First-principles data

Within r2SCAN+D4, Y4BiTe3 (space group R-3m) is found to have a bulk modulus of 65 GPa. V3(P2O7)2 (space group P21/c) was studied in r2SCAN+U, where its volume equals 11.8 Å³/atom. Within DFT (r2SCAN), CeZrPd4Si4 (space group P4/mmm) is found to have a volume of 16.8 Å³/atom. Within hybrid DFT (HSE06), double perovskite Ba2YSbO6 is found to have a calculated least direct gap of 5.83 eV, a calculated band gap with spin-orbit coupling of 5.83 eV, a density of 6.48 g/cm³ and an energy above competing phases of -95 meV/atom.